DFT results

compound, space group, system, theory, remark, result
InGaZnO4 in a low-density amorphous state at 4.75 g/cm³, -, "In atom (with a share of the trapped electrons; neighbours O at 2.19 and 2.44 Å; nearest metal Zn at 3.35 Å; 2.91 Å from the defect) at an O vacancy holding one H (charge -1; as H on metal; the missing O was bonded to 3 In; nearest metals In at 2.0 Å, In at 2.6 Å, In at 2.9 Å, Zn at 3.1 Å and In at 3.6 Å)", r²SCAN, "a learned potential made the glass; metals trap two of the electrons, and in HSE06 such forms are almost never as stable as charge +1", "gain ΔNs in sphere-integrated s-state occupation, referenced to the same atom in the defect-free system 0.41"
one adsorbed Ru atom on an W(100) substrate, -, -, r²SCAN+rVV10, the slab's magnetism may be an artefact, energy change upon incorporation by exchange with a surface atom 0.555 eV
aqueous cleavage of the Si-O bond of Si(OPO(OH)2)(OSiH3)2-OSiH3 (a cluster model of SiO2) by water (helped by H3PO4), -, "associative attack at 1 molar etchant, with 3 more water molecules included explicitly", ωB97M-V/C-PCM//B3LYP-D4, this method missed its lab check, "reactant-complex free energy at 25 °C, referenced to the free reactants 4.0 kJ/mol; activation free energy from the separated reactants to the first transition state (Si–O bond formation) at 25 °C 39.2 kJ/mol; free energy of intermediate 1 (adduct) at 25 °C with respect to the separated reactants 39.9 kJ/mol; G(TS2, 2 H transfers) − G(separated reactants) at 25 °C 34.6 kJ/mol; Gibbs free energy of the second intermediate (adduct) relative to the separated reactants at 25 °C 24.9 kJ/mol; relative Gibbs energy of intermediate 3 (adduct, 25 °C, separated reactants = 0) 37.5 kJ/mol"
anatase TiO2, I41/amd, "interstitial K, in the growth that favours it most, with chemical potentials relative to the elements of -1.66 eV for K", r²SCAN with HSE06 band edges + a hydrogenic model with r²SCAN's band mass, a lower state may be missing; not checked against measurements, ΔEf(q = 0) with the Fermi energy at the VBM 4.72 eV
an interstitial O2 molecule in amorphous Ga2O3, -, "at a site beside a void where it rests at charge 0 as a triplet O2 molecule, with O bonded to no metal, and O bonded to no metal, Fermi level at the conduction band minimum, against O2 gas", HISS, "a learned potential made the glass; not checked against measurements, and a related check on crystals missed; without dispersion; one site in one model", formation energy in charge state 0 0.91 eV; formation energy in charge state -1 -1.03 eV; formation energy in charge state -2 -2.49 eV
[MoO3(C2H4NO2)]- in aqueous media, -, "trigonal bipyramidal, singlet, ligand bound by 1 O on N and 1 carbonyl O, protonated at amide N; ligand, in any protonation state: acetohydroxamate", ωB97M-V/SMD//B3LYP-D4 with 12 explicit outer waters, -, Σq_IAO(outer H2O) -0.32 e
ScPtIn, P-62m, r2SCAN structure, r²SCAN + Boltzmann transport with a constant mean free path, this method missed its lab check; so anisotropic that a polycrystal's value can lie far from the mean, low-field Hall coefficient R0 for H ∥ a at T = 295 K 1.72 ×10⁻¹⁰ m³/C; low-field ordinary Hall coefficient RH at 295 K for B ∥ c 9.97 ×10⁻¹⁰ m³/C; orientationally averaged weak-field ordinary Hall coefficient at 295 K 4.47 ×10⁻¹⁰ m³/C
a-SiO2 (4.1 OH/nm²), -, "methoxo(methyl)bis(methylcyclopentadienyl)hafnium adsorbed on a full inhibitor layer of bis(dimethylamino)dimethylsilane (bound by SiMe2(NMe2)2 + H* → SiC4H12N* + C2H7N; 2.1 per nm²), less one molecule per cell,, cell footprint 1.45 nm², gas pressure set to 10 Pa", transition-state theory on ωB97M-V//r²SCAN+rVV10, not checked against measurements; one patch of a glass that a learned potential made; the reference layer relaxed to a lower form; the slab has a lower form; with estimated vibrations, "common logarithm of the fraction of sites occupied by the intact molecule at equilibrium at 250 °C, disregarding reactions -5.7"